| compound | symmetry | method | result |
|---|---|---|---|
| RbNaNiO3 | C2/c | r²SCAN | mass per unit volume 4.29 g/cm³; ΔE vs. competing phases 54 meV/atom; E_coh 3.76 eV per atom |
| VPO₄·H₂O | C2/c | r2SCAN+U | mass per unit volume 3.11 g/cm³; ΔE vs. competing phases -18 meV/atom |